Simulation summary

Q: What does RPBE//r²SCAN+rVV10 give for the reaction O-H* + GaMe3 → O-GaMe2* + CH4 (first ligand exchange) on α-cristobalite SiO₂(101) with single silanols (one OH per surface Si) at 4.9 per nm² (1.63 nm² cell) (remark: not checked against measurements)?
A: The binding energy before reaction (negative if bound) is 0.08 eV, the reaction energy ΔE, separated reactants → separated products is -1.03 eV, the energy of the separated products relative to the separated reactants, at the best site found is -1.04 eV, the E_rxn with the gaseous product still adsorbed, relative to the separated reactants is -0.84 eV and the energy required to desorb the gaseous product is -0.19 eV.

Q: What does rev-vdW-DF2//r²SCAN+rVV10 give for the reaction SiH4(g) → SiH3* + H* (dissociative adsorption) at the two atoms of one dimer (bare Ge and bare Ge) on clean Ge₀.₈₇₅Sn₀.₁₂₅(001)-(2×1) at the in-plane lattice constant of Ge (−1.9% strain) (2.56 nm² cell) (remark: not checked against measurements; one random arrangement of the alloy)?
A: The binding energy before reaction (negative if bound) is -0.28 eV and the reaction energy ΔE, separated reactants → product is -1.12 eV.